First-principles data

We ran MACE-MPA-0 (machine-learned potential) on Na2PdPtP2S8 [Fmmm] and found that its shear modulus (Hill average) is 12.24 GPa, its Young's modulus (Hill average) is 31.86 GPa, its highest zone-centre vibration of the computed cell is 551.7 cm⁻¹, its energy of mixing from NaPdPS4 and NaPtPS4 in the I4/mcm structure is -2.540 meV/atom, its Poisson's ratio (Hill average) is 0.301 and its longitudinal speed of sound in a polycrystal is 3.645 km/s.